Simulation summary

When HI3 in P21/m (at 6 GPa) is calculated with sX-LDA, the calculated E_gap is 0.42 eV.
When CdCN2 in R-3m (-1.6% biaxial strain in the (0001) plane) is calculated with ωB97X, the calculated E_gap is 8.42 eV.
When hexagonal W₂Fe₃P in P6₃/mmc, #194 is calculated with DFT-PBEsol, the calculated E_gap is 0.00 eV.
When AgAlTiSe4 in I-4 is calculated with DFT-HSE06, the calculated E_gap is 2.03 eV.
When triclinic Ga₂Al₂BAs₅ in P1, #1 (ordering with P1 symmetry, 53% of pairs unlike) is calculated with DFT-HSE06, the calculated E_gap is 1.49 eV.
We ran DFT-HSE06 on monoclinic CsAlS₂ in C2/c, #15 (-2.25% uniaxial strain parallel to [010]) and found that its calculated E_gap is 4.56 eV.
When rhombohedral RbLi₂AsCl₆ in R-3, #148 is calculated with DD-RSH-CAM, the calculated E_gap is 5.89 eV.
When trigonal In₂HfCl₆ in P-3m1, #164 is calculated with DFT-HSE06, the calculated E_gap is 3.85 eV.